Calculated properties

At the r²SCAN+rVV10 level, a shorted capacitor of wurtzite AlN (0001) between TaC(110) electrodes (8 cation planes thick, rock-salt TaC strained to fit the film, abrupt single-domain model, planes counted from the interface that the polarization points away from) (remark: not checked against measurements; an electrode reconstructed) shows an out-of-plane polar cation–anion displacement in cation layer 1 of 0.58 Å, an out-of-plane polar cation–anion displacement in cation layer 2 of 0.58 Å, an out-of-plane polar cation–anion displacement in cation layer 3 of 0.59 Å, an out-of-plane polar cation–anion displacement in cation layer 4 of 0.59 Å, an out-of-plane polar cation–anion displacement in cation layer 5 of 0.59 Å and an out-of-plane polar cation–anion displacement in cation layer 6 of 0.59 Å.
At the r²SCAN+rVV10 level, a short-circuited Pt(111)/wurtzite Al0.67Sc0.33N(0001)/Pt(111) capacitor (8 cation planes thick, ordered alloy with zigzag chains of the rarer cation, fcc Pt strained to fit the film, abrupt single-domain model, with Al in place of the metal of the electrode's first plane at its top interface, polarized away from the top interface, planes counted from the interface that the polarization points away from) (remark: not checked against measurements; an electrode reconstructed) shows an out-of-plane polar cation–anion displacement in cation layer 1 of 0.47 Å, an out-of-plane polar cation–anion displacement in cation layer 2 of 0.50 Å, an out-of-plane polar cation–anion displacement in cation layer 3 of 0.51 Å, an out-of-plane polar cation–anion displacement in cation layer 4 of 0.51 Å, an out-of-plane polar cation–anion displacement in cation layer 5 of 0.50 Å and an out-of-plane polar cation–anion displacement in cation layer 6 of 0.50 Å.
According to r²SCAN+rVV10, a short-circuited Mo(110)/wurtzite Al0.67Sc0.33N(0001)/Mo(110) capacitor (8 cation planes thick, ordered alloy with zigzag chains of the rarer cation, bcc Mo strained to fit the film, single domain, with In in place of all the outermost cations at its top interface, polarized away from the top interface, planes counted from the interface that the polarization points away from) (remark: not checked against measurements; an interface reacted) has an out-of-plane polar cation–anion displacement in cation layer 1 of 2.23 Å, an out-of-plane polar cation–anion displacement in cation layer 2 of 0.48 Å, an out-of-plane polar cation–anion displacement in cation layer 3 of 0.49 Å, an out-of-plane polar cation–anion displacement in cation layer 4 of 0.50 Å, an out-of-plane polar cation–anion displacement in cation layer 5 of 0.50 Å and an out-of-plane polar cation–anion displacement in cation layer 6 of 0.50 Å.